DFT results

r2SCAN run on GaCu2CaF8(11-1) surface (space group C2/m, #12), terminated by half a layer of Ca over F finished: atom-projected moment m of the Cu atoms closest to the surface = 0.33 μB
r2SCAN run on Ga2Cu2TeSe3(110) surface (space group C2, #5), terminated by Cu over Se, from the bulk band edges finished: ionisation energy = 4.8 eV
r2SCAN run on β-gallium(III) oxide, interstitial Ni diffusion, 1+ charge state, unpaired electrons: 1 (remark: this method missed its lab check) finished: migration barrier along [0 1 0] = 0.08 eV
HSE06 run on wurtzite gallium nitride (space group P63mc, #186), As on the N site neighboring Li on the Ga site (remark: As_N–Li_Ga can rearrange into a lower defect) finished: net spin moment at charge +1 = 1 μB, net spin moment at charge 0 = 0 μB, net spin moment at charge -1 = 1 μB, net spin moment at charge -2 = 0 μB